When Gd_Ta in 2H-tantalum diselenide (1 in 8) is calculated with rVV10, the energy of substitution is -0.73 eV.
When a (001)-oriented film of TiPdP (about 11 Å thick (on the ordered crystal's own axes), with V for the outermost Ti) is calculated with GGA-PBEsol, the magnetic moment per atom is 0.23 Bohr magnetons per atom.
We ran PET-OMat-S (machine-learned potential) on Ge_Pb in monoclinic PbTi3O7 in P21/m, #11 (1 in 4) and found that its energy of substitution is 0.49 eV.
When orthorhombic Au5Cu6Zn in Immm, #71 is calculated with GGA-PBEsol, the lowest optical-branch frequency at the BZ center (negative for an imaginary mode) is 65.21 cm^-1.
We ran HSE on a (101)-oriented film of CaGe3 (about 13 Å thick, with Sn for the outermost Ge) and found that its workfunction is 4.03 eV.
When Hf_Co in cubic Co (cobalt) in Fm-3m, #225 (1 in 27) is calculated with r²SCAN, the electronic DOS in a window of about ±0.4 eV centered on the Fermi energy is 0.754 states/eV per atom, the spin polarization P close to the Fermi level is -64.94 %, the total magnetic moment per cell is 45.87 μ_B and the largest on-site spin moment is 1.974 μ_B.
When rhombohedral SrAu2In in R-3m, #166 is calculated with r²SCAN, the electronic DOS in a window of about ±0.4 eV centered on the Fermi energy is 0.440 states/eV per atom.
When V_Ru^{0} in rhombohedral TiRuO3 in R-3, #148 (40-atom cell, from the pure elements) is calculated with SevenNet-0 (machine-learned potential) (remark: doubtful: it relaxed to a cell whose proportions differ from the given one's by over 8%), the formation energy E_f is -2.56 eV.
When rhombohedral Co2AgAl4 in R3m, #160 is calculated with PBEsol+DMFT, the largest screened d-shell local moment in the paramagnetic phase is 0.423 μ_B and the maximum short-time (τ = 0) d-shell moment is 1.449 μ_B.
When the (110) surface of NbWGe4 in C2/m (9.3 Å film) is calculated with GGA-PBEsol, the workfunction is 4.84 eV.
When the (100) surface of BaSrRu2O6 in I-42m (5.6 Å film) is calculated with GGA-PBEsol, the electronic DOS in a window of about ±0.2 eV centered on the Fermi energy is 0.660 states/eV per atom, the largest on-site spin moment is 0.000 μ_B and the spin polarization P close to the Fermi level is -5.10 %.
We ran r²SCAN on a neutral N interstitial in BaPtAuAs2 in P4/nmm (30-atom cell) and found that its electronic DOS in a window of about ±0.4 eV centered on the Fermi energy is 0.327 states/eV per atom.
When a (010) slab of orthorhombic Ba2SnBi2 in Immm, #71 (11.1 Å film) is calculated with HSE (remark: doubtful: it includes the strain energy of another functional's geometry), the surface energy σ is 0.38 J/m2.
When F_i^{0} in trigonal Hf2ZrTiSe8 in P3m1, #156 (36-atom cell) is calculated with optB88-vdW, the computed E_LUMO − E_HOMO is 0.000 eV.
When a nanosheet of orthorhombic silicon diphosphide in Pnma, #62 (2 layers) is calculated with EV93, the ionization potential (IP) is 5.42 eV.
When Rb substituting for K in KAg2 in P63/mmc (1 in 12) is calculated with HSE12, the electronic DOS in a window of about ±0.4 eV centered on the Fermi energy is 0.263 states/eV per atom.
When orthorhombic IrGa2O6 in Pnnm, #58 is calculated with MACE-MPA-0 (machine-learned potential), the volume is 11.2 Å³ per atom.
We ran r²SCAN on a (001) slab of monoclinic CoS2Cl2 in C2/m, #12 (13.9 Å film) (remark: doubtful: a missing or small moment may come from starting with too little spin, or none) and found that its surface energy σ is 0.44 J/m2.
We ran r²SCAN on trigonal Zr6IrSb2 in P31m, #157 and found that its electronic DOS in a window of about ±0.4 eV centered on the Fermi energy is 0.739 states/eV per atom.
When LaScNi4 in P6/mmm is calculated with BEEF-vdW, the formation enthalpy is -0.36 eV/atom.
When Mn3Fe2Co2 in R3m is calculated with MACE-MPA-0 (machine-learned potential), the B0 is 139 GPa.
We ran HISS on LaS2 in Pnma and found that its computed largest Eg near the Fermi energy is 1.617 eV and its computed E_LUMO − E_HOMO is 1.617 eV.
When tetragonal Ru6NiCu2Al5 in P4mm, #99 is calculated with MGGAC, the electronic DOS in a window of about ±0.4 eV centered on the Fermi energy is 0.883 states/eV per atom.
When a (110) slab of cubic MnRhPtAl in F-43m, #216 (8.6 Å film) is calculated with GGA-PBEsol, the mean distance to the closest neighbouring atom is 2.560 Å, the slab thickness between the outermost nuclei is 6.674 Å and the min. internuclear distance is 2.491 Å.